Formula & Space group & Case & Functional & Remark & Principal ¹⁴N hyperfine value (smallest in size) [MHz] & Principal ¹⁴N hyperfine value (middle in size) [MHz] & Principal ¹⁴N hyperfine value (largest in size) [MHz] & Core-polarization part of the isotropic ¹⁴N hyperfine coupling [MHz] \\
\hline
aluminum nitride (AlN) & - & W-on-Al substitution (WAl), charge -1, spin 2, about Cs symmetry, nucleus: N with 3 Al at 1.85 to 1.87 Å and 1 W at 2.09 Å, 2.09 Å from the atom with the most spin & HSE & sensitive to the k-mesh & 0.30 & 0.37 & -2.22 & -0.72 \\
β-Si3N4 & P63/m & Hg on Si's site, charge 0, spin 1, about Cs symmetry, nucleus: N with 2 Si at 1.73 Å and 1 Hg at 2.16 Å, with the most spin & HSE & - & -3.92 & -4.73 & 49.4 & -18.0 \\
HZO (HfZrO$_4$) & No. 7 & N–Ta complex (NO–TaHf), polar orthorhombic phase, Hf and Zr in alternate (001) planes, charge +1, spin 1/2, on the O site with 2 Hf and 1 Zr at a mean 2.11 Å, about C1 symmetry, nucleus: N with 1 Ta at 2.00 Å, 1 Hf at 2.25 Å and 1 Zr at 2.28 Å, part of the defect and with the most spin & HSE & this charge is never the stable one & -15.3 & -16.4 & 95.0 & -38.0 \\
h-boron nitride & - & B-site vacancy (VB), at the measured lattice, charge 0, spin 1/2, about C2v symmetry, nucleus: N with 3 B at 1.45 to 1.46 Å, 4.42 Å from the atom with the most spin, mean of 2 alike & HSE & may be spin-contaminated & -9.13 & -9.21 & -16.6 & 2.19 \\